At the PBE0-D3(BJ)//ωB97X-D3(BJ) level, the gas-phase dissociative electron attachment e⁻ + Zr(NMe2)3(OSiH3) → Zr(NMe2)3 + SiH3O⁻ (remark: not checked against measurements) shows a thermochemical threshold energy at 0 K of 2.62 eV.

According to CCSD(T)//ωB97X-D3(BJ), the reaction TiF4(CO)(g) + e⁻ → TiF4⁻(g) + CO(g) (remark: not checked against measurements) has a thermochemical threshold energy at 0 K of -1.50 eV.